DFT (PBEsol) gives BaScCuSe3 (space group Cmcm) a hole eff. mass (directional harmonic avg.) of 0.378 mₑ. r2SCAN meta-GGA gives BaSb2B2O7 (space group R32) a hole eff. mass (directional harmonic avg.) of 1.122 mₑ. r2SCAN meta-GGA predicts that Cd2Zn3S2Te3 (space group R3m) has a hole eff. mass (directional harmonic avg.) of 0.295 mₑ. HISS predicts that BaPbTi2O6 (space group Pmm2) has a hole eff. mass (directional harmonic avg.) of 0.591 mₑ. BEEF-vdW gives Sr6Te5Se (space group C2/m) a hole eff. mass (directional harmonic avg.) of 0.386 mₑ. r²SCAN+rVV10 predicts that Ge2BiSbS2Te3 (space group Cm) has a hole eff. mass (directional harmonic avg.) of 0.430 mₑ. r²SCAN+D3(BJ) predicts that InGaAl2S4Se2 (space group Cm) has a hole eff. mass (directional harmonic avg.) of 0.829 mₑ and an energy of mixing ΔE_mix (reference states: InAlS2Se and GaAlS2Se, both in space group Cmc21) of 6.054 meV per atom. r2SCAN meta-GGA gives Mg2Hg4SeS5 (space group P1) a hole eff. mass (directional harmonic avg.) of 0.277 mₑ, a shear modulus (VRH average) of 15.99 GPa, a polycrystalline Young's modulus (Hill) of 43.86 GPa, an energy of mixing ΔE_mix (reference states: MgHg2S3 and MgHg2Se3, both in space group Cm) of 5.383 meV per atom, a Voigt-Reuss-Hill Poisson ratio ν_VRH of 0.372 and a longitudinal sound speed in the polycrystalline material of 3.631 km s⁻¹. r²SCAN+D3(BJ) gives BaMgBiH (space group P4/nmm) a hole eff. mass (directional harmonic avg.) of 0.291 mₑ. DFT (PBEsol) gives BiAlB2O6 (space group C2) (remark: doubtful) a hole eff. mass (directional harmonic avg.) of 2.012 mₑ. r2SCAN meta-GGA gives ordered Si0.5Ge0.5C (space group Cm) a hole eff. mass (directional harmonic avg.) of 0.549 mₑ and an energy of mixing ΔE_mix (reference states: SiC and GeC, both in space group P63mc) of 6.707 meV per atom. HSE06 hybrid DFT gives MgBe7C4 (space group P-43m) a hole eff. mass (directional harmonic avg.) of 0.334 mₑ, a shear modulus (VRH average) of 153.1 GPa, a polycrystalline Young's modulus (Hill) of 361.8 GPa, an energy of mixing ΔE_mix (reference states: Mg2C and Be2C, both in space group Fm-3m) of 181.3 meV per atom, a Voigt-Reuss-Hill Poisson ratio ν_VRH of 0.181 and a longitudinal sound speed in the polycrystalline material of 12.53 km s⁻¹. HLE16 gives Al2SeS2 (space group Cc) a hole eff. mass (directional harmonic avg.) of 1.686 mₑ. rev-vdW-DF2 gives ScGeBiTe4 (space group R3m) a hole eff. mass (directional harmonic avg.) of 0.238 mₑ. SCAN+rVV10 predicts that a nanosheet of SiSe2 (space group P-4m2) (3-layer slab) has a hole eff. mass (directional harmonic avg.) of 0.523 mₑ. r²SCAN+D3(BJ) gives a sheet of RhTeBr (space group P21/m) (4 layers) (remark: doubtful) a hole eff. mass (directional harmonic avg.) of 0.786 mₑ. r²SCAN+rVV10 predicts that ScIn3GaN5 (space group R3m) has a hole eff. mass (directional harmonic avg.) of 0.570 mₑ. DFT-LDA predicts that Ba2Sr2P2O (space group I4/mmm) has a hole eff. mass (directional harmonic avg.) of 0.224 mₑ, a shear modulus (VRH average) of 31.76 GPa, a polycrystalline Young's modulus (Hill) of 80.01 GPa, an elastic tensor component C11 of 119.1 GPa and an elastic tensor component C12 of 26.28 GPa. DFT-LDA predicts that ScAgHfS4 (space group Imma) has a hole eff. mass (directional harmonic avg.) of 0.328 mₑ. DFT (PBEsol) predicts that Mg2PbSe2Te (space group Cmc2_1) has a hole eff. mass (directional harmonic avg.) of 1.154 mₑ, a shear modulus (VRH average) of 7.74 GPa, a polycrystalline Young's modulus (Hill) of 21.69 GPa, a Voigt-Reuss-Hill Poisson ratio ν_VRH of 0.401, a longitudinal sound speed in the polycrystalline material of 3.125 km s⁻¹ and a S-wave velocity of the polycrystalline material of 1.268 km s⁻¹. PBEsol+D3(BJ) gives Cs2SrGe2Se4 (space group C2/m) a hole eff. mass (directional harmonic avg.) of 0.550 mₑ. r2SCAN meta-GGA gives B4P2AsSb (space group R3m) a hole eff. mass (directional harmonic avg.) of 0.285 mₑ. r2SCAN meta-GGA gives RbNa2AsO4 (space group I222) (remark: doubtful) a hole eff. mass (directional harmonic avg.) of 3.411 mₑ. r2SCAN meta-GGA gives Cs4IrS4 (space group C2/m) (remark: not the ground state; doubtful: the gap is so narrow that the bands may be inverted) a hole eff. mass (directional harmonic avg.) of 2.649 mₑ. AM05 gives ordered In0.2Al0.8P (space group I-4) a hole eff. mass (directional harmonic avg.) of 0.313 mₑ. r²SCAN+D3(BJ) predicts that a sheet of HRhS2 (space group Pmn21) (3 layers) has a hole eff. mass (directional harmonic avg.) of 1.061 mₑ. GLLB-SC predicts that a nanosheet of HgPF6Br (space group P1) (2-layer slab) (remark: doubtful) has a hole eff. mass (directional harmonic avg.) of 0.890 mₑ. DFT (PBEsol) gives MgCu2SiS4 (space group I-42m) a hole eff. mass (directional harmonic avg.) of 0.615 mₑ, a shear modulus (VRH average) of 30.14 GPa, a polycrystalline Young's modulus (Hill) of 80.77 GPa, an elastic tensor component C11 of 113.7 GPa and an elastic tensor component C12 of 76.90 GPa. DFT (PBEsol) predicts that Ca2VO4 (space group Pbam) (remark: doubtful: the gap is so narrow that the bands may be inverted) has a hole eff. mass (directional harmonic avg.) of 2.985 mₑ. r2SCAN meta-GGA gives LiAuP2 (space group C2/m) a hole eff. mass (directional harmonic avg.) of 0.291 mₑ. DFT (PBEsol) gives InAl3As3Sb (space group Cm) a hole eff. mass (directional harmonic avg.) of 0.175 mₑ. DFT-LDA predicts that ZrS2Br2 (space group P-1) has a hole eff. mass (directional harmonic avg.) of 1.531 mₑ.